Computed values

When the reaction Co(tmeda)Cl2* → Co(CH3N(CH3)CH2CHN(CH3)CH3)Cl2* + H* on Si-terminated CoSi2(111) precovered with 5.4 CH3 per nm² (1.49 nm² cell, tmeda: tetramethylethylenediamine) is calculated with harmonic transition-state theory on rev-vdW-DF2 (remark: this method missed its lab check on clean surfaces' barriers; the surface itself rearranges; any barrier to entering the layer is left out; only an estimate, as no saddle converged; may be too fast, as any rise to the separated fragments isn't counted), the log10 of the reaction probability per collision from the gas (300 °C, if the layer doesn't block it) is 0.0.